Simulation summary

Formula; Space group; Case; Theory; Surface energy γ [J m⁻²]
cesium beryllium phosphide Cs4BeP2; R-3m; (11-20) surface, film thickness 9.0 Å; HSE06 hybrid DFT; 0.25